First-principles data

crystal, symmetry, theory, "line resistivity at 8 nm linewidth and 300 K (square cross-section, r2SCAN) [μΩ cm]"
CaTi₂N₃, P3̄m1, r2SCAN, 71.4
LaYSi₂H₂, Amm2, r2SCAN, 39.0
C49 ZrSi₂, -, r2SCAN, 32.0
Heusler LiNi₂Sn, -, r2SCAN, 21.4